Computed values

## KThCl3F2 (space group No. 62)
r²SCAN+rVV10 results
energy of formation: -3.14 eV/atom

## Cs2ZnMnO4 (space group Pc)
r²SCAN+U results
energy of formation: -1.69 eV/atom

## IrSbP (space group No. 14)
DFT (r2SCAN) results
energy of formation: -0.64 eV/atom

## Fe3CoPt2 (space group P4/mmm)
DFT (PBE) results
energy of formation: -0.15 eV/atom

## NaScS2 (space group No. 166)
r²SCANh results
energy of formation: -2.06 eV/atom

## YMnAs (space group P4/nmm)
DFT (r2SCAN) results
energy of formation: -0.95 eV/atom

## CoTiO3 (space group R-3)
r²SCAN+rVV10 results
energy of formation: -2.52 eV/atom
lab value: formation enthalpy -1207 kJ/mol (298 K)

## BaCo4Ge4 (space group No. 87), nonmagnetic calculation
DFT (r2SCAN) results
energy of formation: -0.13 eV/atom

## CsCuZn2Se3 (space group No. 131)
r²SCAN+rVV10 results
energy of formation: -0.81 eV/atom

## KCr3Se3S2 (space group No. 11)
DFT (PBE) results
energy of formation: -0.77 eV/atom

## Y3Ge (space group No. 63)
DFT (r2SCAN) results
energy of formation: -0.59 eV/atom

## Ni2B (dinickel boride) (space group No. 70)
DFT (r2SCAN) results
energy of formation: -0.26 eV/atom
lab value: Ni2B (tetragonal, I4/mcm): formation enthalpy -63.8 kJ/mol (298 K)

## Tl4MgI6 (space group No. 229)
r²SCAN+rVV10 results
energy of formation: -0.78 eV/atom

## U3P3S (space group No. 161)
DFT (PBE) results
energy of formation: -1.11 eV/atom

## KCuCl3 (space group Cmcm)
r²SCAN+rVV10 results
energy of formation: -1.35 eV/atom
lab value: KCuCl3 (P21/c): formation enthalpy -667 kJ/mol (single crystal, 298.15 K)

## Pt2CrO6 (space group No. 136)
r²SCAN+U results
energy of formation: -1.19 eV/atom

## K2PtP2 (space group No. 63)
r²SCAN+rVV10 results
energy of formation: -0.63 eV/atom

## Al3BC2 (space group P-3m1)
hybrid DFT (HSE06) results
energy of formation: -0.16 eV/atom

## Ba2GeSe4 (space group P21/m)
DFT (r2SCAN) results
energy of formation: -1.60 eV/atom

## LaB3O6 (lanthanum metaborate) (space group No. 5)
DFT (r2SCAN) results
energy of formation: -2.93 eV/atom

## CaY2Te4 (space group No. 166)
r²SCAN+rVV10 results
energy of formation: -1.70 eV/atom

## TaCoCuAl4 (space group No. 123)
DFT (r2SCAN) results
energy of formation: -0.35 eV/atom

## KC6F (space group No. 187)
r²SCAN+rVV10 results
energy of formation: -0.67 eV/atom

## Ti9S10 (space group No. 187)
DFT (PBE) results
energy of formation: -1.44 eV/atom